Computed values

PBEsol predicts that the (101̄1) surface of Ir-Rh-In compound IrRh₂In₄ (space group R3̄m, No. 166) (3.8 Å film) has a DOS near E_F (about ±0.2 eV) of 0.707 states/eV per atom.
LDA gives tantalum carbide (Ta₄C₅) (space group I4/m, No. 87) a DOS near E_F (about ±0.4 eV) of 0.363 states/eV per atom.
PET-OMat-S (machine-learned potential) predicts that sodium rhodium sulfide (NaRhS₂) (space group P3̄m1, No. 164) has a second-order elastic constant C44 of 24.79 GPa, a ν (Hill average) of 0.283, an aggregate compressional wave velocity V_P of 5.121 km/s, a speed of sound (shear waves, polycrystal) of 2.817 km/s and an elastic Debye temperature θ_D of 355.4 K.
HSE06 predicts that a neutral As antisite on the Ga site (next to 4 As) in Ga₅InP₃As₃ (space group Pmm2, No. 25) (24-atom cell, from the pure elements) (remark: doubtful: it includes the strain energy of another functional's geometry) has an energy of formation of 2.6 eV.